Simulation summary

Crystal, Symmetry, Functional, Interband ε2 (0.5 eV), Interband ε2 (0.75 eV), Interband ε2 (1 eV), Interband ε2 (1.25 eV), Interband ε2 (1.5 eV), Interband ε2 (2 eV)
tetragonal BaSnAs₂, "I4/mcm, tetragonal", r²SCAN+rVV10, 0.01, 0.00, 0.10, 0.23, 0.93, 8.4